DFT results

Within SCAN+rVV10, Cd2 Se2 Te1 Zn1 in I-4m2, tetragonal is found to have a computed band-gap energy of 0.82 eV.
Cu1 Hf1 Y1 in P4/nmm, tetragonal was studied in HSE, where its cell volume per atom equals 22.6 Å^3/atom.
Within Stillinger-Weber (force field), Hg3 S1 Te2 in Cmc2$_{1}$, orthorhombic is found to have a polycrystalline shear modulus in the Voigt-Reuss-Hill approximation of 16.02 GPa, an E$_{VRH}$ of 43.30 GPa, a Poisson's ratio (Hill) of 0.351, a longitudinal acoustic velocity (polycrystalline average) of 2.943 km s⁻¹, a speed of sound (shear waves, polycrystal) of 1.410 km s⁻¹ and an elastic-constant Debye temperature T$_{D}$ of 151.0 K.
Within GGA-PBEsol, TiRhAu in C2/c (on the lattice of TiRhCu) (remark: without LO-TO splitting) is found to have a highest Γ-point phonon frequency of 302 1/cm.
Within GGA-PBEsol, Ge2 Ni6 Si1 in P-62m, hexagonal (biaxially strained by -1% in the (0001) plane) is found to have a DOS within ~0.2 eV of E$_{F}$ of 0.303 states/eV per atom, a strain energy of 0.235 meV per atom and a ⟨σ$_{∥}$⟩ (tension positive) of -0.467 GPa.
Ag1 Cd1 Pt1 Zn1 in P4mm, tetragonal was studied in r²SCAN, where its ρλ along the c-axis equals 10.69 10⁻¹⁶ Ω m².
Al3 Ir1 Mg2 in R-3m, rhombohedral was studied in GGA-PBEsol (remark: without LO-TO splitting), where its highest Γ-point phonon frequency equals 474 1/cm.
Within SCAN+rVV10, Au1 Mg2 Ni1 in Fm-3m, cubic is found to have a DOS within ~0.2 eV of E$_{F}$ of 0.417 states/eV per atom and an average electron speed at the Fermi level of 8.134 10⁵ m/s.
ZrNiGe in P63mc was studied in LDA, where its ΔE$_{f}$ equals -0.87 eV per atom.
Ag1 In1 Ni1 Pd1 in Pmmm, orthorhombic was studied in r²SCAN (remark: without LO-TO splitting), where its highest Γ-point phonon frequency equals 205 1/cm.
Ca1 Li2 Te4 Th1 in P2/m, monoclinic was studied in CAM-B3LYP, where its elastic-constant Debye temperature T$_{D}$ equals 170.5 K.
Within AM05, Cd3 Mg4 O7 in I4/mmm, tetragonal is found to have a computed min. direct gap of 1.064 eV.